First-principles data

Task: estimate the r²SCAN result for Re_Mn (site 1 of 2) in MgMn₅O₈ in I-4m2, tetragonal (sublattice concentration 1/10) (remark: not the ground state; doubtful).
Answer: net spin magnetisation per cell 38 μB and max. atomic spin moment m_s 4.455 μB

Q: What does r²SCAN give for P substituting for Ge in ZrGeO4 in I41/a (1 in 10)?
A: The net spin magnetisation per cell is 1 μB and the max. atomic spin moment m_s is 0.203 μB.

Task: estimate the GGA-PBEsol result for V_Mg× in Cd₂HgMgTe₄ in P3m1, trigonal (32-site supercell) (remark: doubtful).
Answer: net spin magnetisation per cell 0.177 μB and max. atomic spin moment m_s 0.021 μB

Task: estimate the HSE result for Pt substituting for Ge in GeSb2Te4 in R3m (1 in 4) (remark: doubtful).
Answer: net spin magnetisation per cell 2 μB and max. atomic spin moment m_s 0.489 μB

Q: What does rVV10 give for N_O (site 2 of 2) in CaO₃Sn₂ in Pnma, orthorhombic (x_N = 4.17%)?
A: The net spin magnetisation per cell is 1 μB and the max. atomic spin moment m_s is 0.449 μB.

Q: What does r2SCAN0 give for Ga_Zn in K₄Sb₂Zn in R-3m, rhombohedral (sublattice concentration 1/4)?
A: The net spin magnetisation per cell is 1 μB and the max. atomic spin moment m_s is 0.044 μB.

Task: estimate the r²SCAN result for Ga_Mg in C₂K₂MgO₆ in R-3m, rhombohedral (sublattice concentration 1/4).
Answer: net spin magnetisation per cell 1 μB and max. atomic spin moment m_s 0.360 μB

Q: What does HSE give for Ta substituting for Fe in rhombohedral BiFeO3 in R3c (1 in 6)?
A: The net spin magnetisation per cell is 3 μB and the max. atomic spin moment m_s is 4.077 μB.

Q: What does EV93 give for Te_B in AgBC₄N₄ in P-43m, cubic (sublattice concentration 1/4)?
A: The net spin magnetisation per cell is 1 μB and the max. atomic spin moment m_s is 0.296 μB.

Q: What does MS1 give for N_O (site 8 of 8) in Al₂NbO₈Ta in Cm, monoclinic (x_N = 12.5%)?
A: The net spin magnetisation per cell is 1 μB and the max. atomic spin moment m_s is 0.525 μB.

Task: estimate the LDA result for N_O (site 3 of 4) in Mg₅O₆Zn in Pmmm, orthorhombic (sublattice concentration 1/24).
Answer: net spin magnetisation per cell 1 μB and max. atomic spin moment m_s 0.395 μB

Q: What does optPBE-vdW give for Mn substituting for V in TiVCl6 in C2/m (1 in 4)?
A: The net spin magnetisation per cell is 1.999 μB and the max. atomic spin moment m_s is 4.294 μB.